An O atom (bonded to 4 Zn at 1.92 to 2.16 Å) in gallium zinc oxide (amorphous, 1 Ga per 2 Zn) (defect-free, melt-quenched sample 3) was studied in r²SCAN with semicore states (remark: such values missed their lab check; a learned potential made the glass), where its C_Q (e²qQ/h) of ¹⁷O equals -1.30 MHz. An O atom (bonded to 2 Ga and 2 Zn; 3.10 Å from the defect) at an O vacancy (charge +2; the missing O was bonded to 1 Ga and 2 Zn; nearest metals Zn at 1.9 Å, Ga at 2.4 Å, Zn at 2.4 Å, Ga at 2.7 Å and Zn at 2.8 Å) in gallium zinc oxide (amorphous, 1 Ga per 1 Zn) was studied in HSE06 on r²SCAN geometries (remark: such values missed their lab check; a learned potential made the glass), where its C_Q (e²qQ/h) of ¹⁷O equals -2.30 MHz. Within r²SCAN, an O atom (bonded to 2 Ga and 1 Zn; 3.70 Å from the defect) at interstitial H (charge +1; as a hydroxyl; nearest metals Ga at 2.4 Å, Ga at 2.4 Å, Ga at 2.6 Å, Zn at 2.7 Å and Zn at 3.1 Å) in gallium zinc oxide (amorphous, 5 Ga per 1 Zn) (remark: such values missed their lab check; a learned potential made the glass) is found to have a C_Q (e²qQ/h) of ¹⁷O of 3.67 MHz and an asymmetry η_Q of the quadrupole coupling tensor of 0.69. An O atom (bonded to 4 In; 3.40 Å from the defect) at an O vacancy holding two H (charge 0; as two H on metals; the missing O was bonded to 1 In, 1 Ga and 1 Zn; nearest metals Ga at 1.7 Å, Zn at 2.1 Å, In at 2.2 Å, Zn at 3.4 Å and Ga at 3.5 Å) in amorphous phase of In-Ga-Zn-O with 2:1:2 cation stoichiometry was studied in LAK on r²SCAN geometries (remark: such values missed their lab check; a learned potential made the glass), where its C_Q (e²qQ/h) of ¹⁷O equals -2.33 MHz. Within HSE06 on r²SCAN geometries, an O atom (bonded to 2 In and 2 Ga; to 1 In and 2 Ga without the defect; 2.00 Å from the defect) at an O vacancy with one H 3.6 Å away (charge -1; as H on metal; the missing O was bonded to 1 In and 2 Ga; the metals nearest to the vacant site are In at 1.5 Å, Ga at 1.7 Å, In at 2.5 Å, Ga at 3.0 Å and Ga at 3.3 Å) in amorphous In-Ga oxide (In:Ga = 1:2) (remark: such values missed their lab check; a learned potential made the glass; metals trap two of the electrons, and in HSE06 such forms are almost never as stable as charge +1) is found to have a C_Q (e²qQ/h) of ¹⁷O of -2.95 MHz. Within LAK on r²SCAN geometries, an O atom (bonded to 1 In and 2 Ga; 3.63 Å from the defect) at an O vacancy (charge +2; the missing O was bonded to 1 In, 2 Ga and 1 Zn; nearest metals In at 2.0 Å, Ga at 2.3 Å, Zn at 2.4 Å, Ga at 2.4 Å and In at 2.7 Å) in amorphous phase of In-Ga-Zn-O with 1:3:2 cation stoichiometry (remark: such values missed their lab check; a learned potential made the glass; includes a lasting rearrangement of the glass) is found to have a C_Q (e²qQ/h) of ¹⁷O of 3.88 MHz. Within r²SCAN, an O atom (bonded to 3 In and 1 Zn; 2.97 Å from the defect) at interstitial H (charge -1; as a hydroxyl; nearest metals In at 2.4 Å, In at 2.5 Å, In at 2.6 Å, Zn at 2.6 Å and In at 2.9 Å) in amorphous In-Zn oxide (In:Zn = 2:1) (remark: such values missed their lab check; a learned potential made the glass; the structure isn't a minimum in HSE06; it may ionize in a larger cell; metals trap two of the electrons, and in HSE06 such forms are almost never as stable as charge +1; includes a lasting rearrangement of the glass; the sign means little, as η is near 1) is found to have a C_Q (e²qQ/h) of ¹⁷O of 1.74 MHz and an asymmetry η_Q of the quadrupole coupling tensor of 0.92. An O atom (bonded to 2 In, 1 Ga and 1 Zn; 3.68 Å from the defect) at interstitial H (charge -1; as a hydroxyl; nearest metals Ga at 2.4 Å, Ga at 2.6 Å, Ga at 2.6 Å, Zn at 2.7 Å and Zn at 2.8 Å) in amorphous phase of In-Ga-Zn-O with 1:1:4 cation stoichiometry was studied in r²SCAN (remark: such values missed their lab check; a learned potential made the glass; it may ionize in a larger cell; metals trap two of the electrons, and in HSE06 such forms are almost never as stable as charge +1; includes a lasting rearrangement of the glass), where its C_Q (e²qQ/h) of ¹⁷O equals -1.83 MHz and its asymmetry η_Q of the quadrupole coupling tensor equals 0.85. An O atom (bonded to 1 In, 1 Ga and 1 Zn; 3.51 Å from the defect) at interstitial H (charge -1; as H on metal; nearest metals Ga at 1.7 Å, Zn at 1.8 Å, Ga at 2.7 Å, Ga at 3.1 Å and In at 3.2 Å) in amorphous phase of In-Ga-Zn-O with 2:3:1 cation stoichiometry was studied in HSE06 on r²SCAN geometries (remark: such values missed their lab check; a learned potential made the glass; usually not the lowest form at this charge), where its C_Q (e²qQ/h) of ¹⁷O equals 6.46 MHz. Within LAK on r²SCAN geometries, an O atom (bonded to 1 In, 1 Ga and 2 Zn at 1.85 to 2.18 Å) in amorphous phase of In-Ga-Zn-O with 2:1:1 cation stoichiometry (defect-free, melt-quenched sample 8) (remark: such values missed their lab check; a learned potential made the glass; the sign means little, as η is near 1) is found to have a C_Q (e²qQ/h) of ¹⁷O of 3.75 MHz. An O atom (bonded to 2 Ga and 1 Zn; 2.84 Å from the defect) at interstitial H (charge -1; as a hydroxyl; nearest metals Ga at 2.5 Å, Ga at 2.7 Å, In at 2.7 Å, In at 2.7 Å and Zn at 2.8 Å) in amorphous phase of In-Ga-Zn-O with 1:4:1 cation stoichiometry was studied in r²SCAN (remark: such values missed their lab check; a learned potential made the glass; metals trap two of the electrons, and in HSE06 such forms are almost never as stable as charge +1; includes a lasting rearrangement of the glass), where its C_Q (e²qQ/h) of ¹⁷O equals 6.06 MHz and its asymmetry η_Q of the quadrupole coupling tensor equals 0.33. An O atom (bonded to 1 In and 2 Ga; 2.98 Å from the defect) at interstitial H (charge -1; as H on metal; nearest metals Ga at 1.7 Å, In at 2.1 Å, Zn at 3.5 Å, Ga at 3.6 Å and Ga at 3.8 Å) in amorphous phase of In-Ga-Zn-O with 1:2:1 cation stoichiometry was studied in r²SCAN (remark: such values missed their lab check; a learned potential made the glass; usually not the lowest form at this charge; includes a lasting rearrangement of the glass), where its C_Q (e²qQ/h) of ¹⁷O equals 5.93 MHz and its asymmetry η_Q of the quadrupole coupling tensor equals 0.08. Within LAK on r²SCAN geometries, an O atom (bonded to 1 In, 1 Ga and 2 Zn at 1.84 to 2.54 Å) in amorphous phase of In-Ga-Zn-O with 2:1:3 cation stoichiometry (defect-free, melt-quenched sample 3) (remark: such values missed their lab check; a learned potential made the glass) is found to have a C_Q (e²qQ/h) of ¹⁷O of 2.82 MHz. An O atom (bonded to 1 In and 3 Zn; 3.13 Å from the defect) at an O vacancy holding one H (charge +1; as H on metal; the missing O was bonded to 2 In and 2 Zn; nearest metals Zn at 1.9 Å, In at 2.3 Å, Zn at 2.6 Å, In at 2.7 Å and Zn at 3.1 Å) in indium zinc oxide (amorphous, 1 In per 2 Zn) was studied in LAK on r²SCAN geometries (remark: such values missed their lab check; a learned potential made the glass), where its C_Q (e²qQ/h) of ¹⁷O equals -3.04 MHz. An O atom (bonded to 2 Ga and 2 Zn; 2.86 Å from the defect) at an O vacancy holding one H (charge -1; as H on metal; the missing O was bonded to 2 Ga and 1 Zn; nearest metals Ga at 1.6 Å, Zn at 2.0 Å, Ga at 2.9 Å, Zn at 3.0 Å and Zn at 3.3 Å) in amorphous Ga-Zn oxide (Ga:Zn = 1:5) was studied in HSE06 on r²SCAN geometries (remark: such values missed their lab check; a learned potential made the glass; metals trap two of the electrons, and in HSE06 such forms are almost never as stable as charge +1), where its C_Q (e²qQ/h) of ¹⁷O equals 4.38 MHz. Within HSE06 on r²SCAN geometries, an O atom (bonded to 2 In and 1 Ga; 3.63 Å from the defect) at an O vacancy holding two H (charge +2; as one H on metal and a hydroxyl; the missing O was bonded to 3 In and 1 Ga; nearest metals Ga at 2.0 Å, In at 2.1 Å, In at 2.2 Å, In at 2.4 Å and In at 3.6 Å) in indium gallium oxide (amorphous, 3 In per 1 Ga) (remark: such values missed their lab check; a learned potential made the glass) is found to have a C_Q (e²qQ/h) of ¹⁷O of 6.15 MHz.